First-principles data

Crystal & Symmetry & System & Theory & Remark & Result & experimental value \\
\hline
diamond cubic Si & - & K interstitial (K_i) & DD-RSH-CAM & - & transition level above valence band (+1/0) 1.06 eV; transition level below conduction band (+1/0) 0.03 eV & Si (Fd-3m): defect level below the conduction band 0.073 eV (for K, donor, interstitial, implanted, annealed 620 C), defect level below the conduction band 0.1 eV (for K, donor, interstitial, ion-implanted, annealed 670 C) \\
Na3SbO3 & I-43m & Sb-on-Na antisite (SbNa) & r²SCAN with HSE06 band edges & - & unpaired electrons (charge +2) 0.00; unpaired electrons (charge +1) 1; unpaired electrons (charge 0) 0.00; unpaired electrons (charge -1) 1; unpaired electrons (charge -2) 0.00 & - \\
ErCu4Au (111) & F-43m & terminated by 3 Cu over Er & DFT-r2SCAN & - & work function 4.73 eV & - \\
SrGa2Si2O8 & C2/c & Ga on Si's site, site 8f at 0.14 0.42 0.9 & r²SCAN with HSE06 band edges & From another starting structure this defect rearranged the whole cell, so a lower form exists, its energies are upper limits, and its levels may be wrong & emission width at 300 K (electron capture at charge 0) 0.73 eV & - \\
PrZnSbO (101) & P4/nmm & terminated by Pr over ZnO & DFT-r2SCAN & - & surface energy 0.73 J/m2 & - \\
BaSrZnGa & R3m & - & r²SCAN+rVV10 & - & exfoliation energy 37.3 meV/Å²; exfoliation energy 162 meV/atom; layer states at Fermi level 0.65 per eV per atom; layer step in vacuum level 0.03 eV; layer net moment 0.64 μB per formula unit & - \\
chalcopyrite ZnSiAs2 & - & substitutional C on the As site (CAs) & DFT-HSE06 & - & transition level above valence band (0/-1) 0.03 eV; transition level below conduction band (0/-1) 1.74 eV & - \\
M'-LuTaO4 & P2/c & Lu vacancy & r²SCAN with HSE06 band edges & further charges may be stable & emission width at 300 K (electron capture at charge -2) 0.75 eV & - \\
Y4N2S3 & Pnnm & S vacancy (VS), 4g (0.3, 0.8, 0), in the defect's most favourable growth limit & r²SCAN with HSE06 band edges & further charges may be stable & formation energy with Fermi level at valence band top (charge +2) -1.89 eV; formation energy with Fermi level at valence band top (charge +1) 0.04 eV; formation energy with Fermi level at valence band top (charge 0) 2.11 eV & - \\
CaSc2S3 (10-12) & P-3m1 & terminated by ScS over CaS & DFT-r2SCAN & - & outer atoms move out from slab middle (Sc) -0.25 Å; outer atoms move out from slab middle (S) 0.09 Å & - \\
Hf2Ni3Rh3 (112) & Pmmm & terminated by Hf2Ni3Rh3 over Hf2Ni3Rh3 & DFT-r2SCAN & - & work function 4.57 eV & - \\
Ba3Ga4O9 (100) & P-1 & terminated by O over Ba, Ba, O and O, from the bulk band edges & DFT-r2SCAN & - & ionization energy 5.04 eV & - \\
AgGaS0.208Se1.792 & I-42d & random alloy & DFT-HSE06 & - & calculated band gap with spin-orbit coupling 1.44 eV; calculated gap bowing 0.19 eV & - \\
β-BeO & - & Cu interstitial (Cu_i), at the defect's most favorable μ limit & r²SCAN with HSE06 band edges & further charges may be stable & formation energy with Fermi level in mid gap 6.34 eV & - \\
delta′-SrSiO3 (001) & P2_1/c & terminated by O over SrO, from the bulk band edges & DFT-HSE06 & - & electron affinity 1.00 eV & - \\
Cs2TaCl6 (331) & Fm-3m & terminated by 2 Cl over CsCl & r²SCAN+rVV10 & - & surface energy 0.20 J/m2 & - \\
TaVGaC & P6_3/mmc & random substitutional alloy & DFT-r2SCAN & - & mean nearest neighbour distances (Ta–C) 2.15 Å; mean nearest neighbour distances (V–C) 2.05 Å & - \\
Cs2Pd(N3)4 & P2_1/c & substitutional O on the N site (ON), Wyckoff position 4e at (0.23, 0.52, 0.08) & r²SCAN with HSE06 band edges & - & unpaired electrons (charge +1) 0.00; unpaired electrons (charge 0) 1; unpaired electrons (charge -1) 0.00 & - \\
Zn2GeSiN4 & P2_1 & Ge-on-Si antisite (GeSi), chemical potential limit: equilibrium with host decomposition phases & r²SCAN with HSE06 band edges & - & formation energy with Fermi level in mid gap 0.16 eV & - \\
Ca2ZnO3 & Cmc21 & Fe on Zn's site, in the growth that favours it most & r²SCAN with HSE06 band edges & further charges may be stable & formation energy with Fermi level at valence band top (charge +2) -3.22 eV; formation energy with Fermi level at valence band top (charge +1) -2.62 eV; formation energy with Fermi level at valence band top (charge 0) 0.47 eV & - \\
MgCd4Se5 & I-4 & Mg vacancy (VMg) & r²SCAN+rVV10 with HSE06 band edges & further charges may be stable & emission width at 300 K (electron capture at charge -1) 0.37 eV & - \\
NiMnF6 (0001) & R-3 & terminated by a half-occupied layer of Ni over 3 F & r²SCAN+U & - & moment within spheres of topmost atoms (Ni) 1.73 μB; moment within spheres of topmost atoms (Mn) 2.38 μB & - \\
La3InO6 (010) & Cmc2_1 & terminated by 2 O over O and In & DFT-r2SCAN & - & surface energy 1.29 J/m2 & - \\
SrSc2S4 & Pnma & neutral Sc vacancy (VSc), Sc-rich chemical potential, lattice site 4c, frac. coords. [0.06, 0.25, 0.39] & DFT-r2SCAN & - & unrelaxed formation energy 9.82 eV & - \\